DFT results

formula, symmetry, theory, result
AgScP₂S₆, "P-31c, trigonal", r²SCAN+rVV10 shifted to the HSE06 gap, refractive index at 589 nm (across c) 2.76; refractive index at 589 nm (along c) 2.43
Fr₃O₄At, "Imm2, orthorhombic", r²SCAN+rVV10 shifted to the HSE06 gap, refractive index at 589 nm (along a) 1.94; refractive index at 589 nm (along b) 2.06; refractive index at 589 nm (along c) 1.90